First-principles data

Within HSE12s, a substitutional gallium impurity at the germanium site (Ga_Ge) (site 2 of 4) in tantalum vanadium germanide Ta5V5Ge6 [Amm2, orthorhombic] (1/12 substitution) is found to have an electronic density of states near the Fermi level (within about 0.4 eV) of 0.393 states/eV per atom.
A substitutional cadmium impurity at the indium site (Cd_In) in intermetallic Mg8Ag2In [Imm2, orthorhombic] (1/4 substitution) was studied in DFT (LDA), where its electronic density of states near the Fermi level (within about 0.4 eV) equals 0.303 states/eV per atom.
A substitutional iron impurity at the vanadium site (Fe_V) (site 1 of 3) in titanium tantalum vanadium carbide TiTa2V3C3 [P3m1, trigonal] (1/12 substitution) was studied in rMS-RPBEl, where its electronic density of states near the Fermi level (within about 0.4 eV) equals 0.568 states/eV per atom.
Within DFT-PBEsol, NbPd2 [Fmmm] (remark: doubtful: it relaxed to a cell whose proportions differ from the given one's by over 8%) is found to have an electronic density of states near the Fermi level (within about 0.4 eV) of 0.670 states/eV per atom, an elastic stiffness coefficient c11 of 232.4 GPa, an elastic stiffness coefficient c12 of 246.3 GPa, an elastic stiffness coefficient c13 of 156.9 GPa, an elastic stiffness coefficient c33 of 374.2 GPa and an elastic stiffness coefficient c44 of 84.27 GPa.
A neutral palladium monovacancy (V_Pd) (site 1 of 5) in intermetallic CrPd14Ag [P4/mmm, tetragonal] (32-atom host supercell) was studied in SCAN+rVV10, where its electronic density of states near the Fermi level (within about 0.4 eV) equals 1.139 states/eV per atom, its spin polarization ratio near the Fermi energy equals 31.13 % and its maximum local spin moment equals 3.369 μB.
the cobalt silicide CoSi4 [P3_121, trigonal] was studied in DFT (LDA) (remark: doubtful: the average over energy may be far from the value at the Fermi level itself, and can even change the other way), where its electronic density of states near the Fermi level (within about 0.4 eV) equals 0.234 states/eV per atom.
A substitutional cadmium impurity at the antimony site (Cd_Sb) in BaAuSbSe3 [P2_1/m, monoclinic] (1/4 substitution) was studied in DFT-PBEsol, where its electronic density of states near the Fermi level (within about 0.4 eV) equals 0.165 states/eV per atom.
intermetallic LaRhZn11 [P-1, triclinic] was studied in r²SCAN+SOC, where its electronic density of states near the Fermi level (within about 0.4 eV) equals 0.346 states/eV per atom.
Hf substituting for Ta in TaIrSi [Pnma] (12.5% Hf) was studied in r²SCAN+SOC, where its electronic density of states near the Fermi level (within about 0.4 eV) equals 0.314 states/eV per atom.
Within r²SCAN+rVV10, a neutral Mg-on-Sb antisite (site 3 of 3) in MgLa2Ni3Sb4 [P-4m2] (30-atom cell) is found to have an electronic density of states near the Fermi level (within about 0.4 eV) of 0.384 states/eV per atom.
Within r²SCAN+rVV10+SOC, YPo [Fm-3m, cubic] is found to have an electronic density of states near the Fermi level (within about 0.4 eV) of 0.615 states/eV per atom.
Within DFT (LDA), a neutral gold self-interstitial (Au_i) in intermetallic Y2Pt3AuAl4 [P-4m2, tetragonal] (30-atom host supercell) is found to have an electronic density of states near the Fermi level (within about 0.4 eV) of 0.513 states/eV per atom.